Q: What does HISS give for O vacancy with added N near the amorphous SiO2/amorphous InGaZnO4 interface (distance from interface 1 into the amorphous InGaZnO4: 2.2 Å) (remark: one site in one model; a lower structure may be missing; includes a wider rearrangement of the stack; not checked against measurements)?
A: The E_bind of N (isolated-atom reference, positive = stable against loss of the atom), same charge +2 with and without the atom is 2.29 eV.